First-principles data

Pb3S2Se (P-3m1, No. 164)
functional: PBEsol
bulk modulus: 58 GPa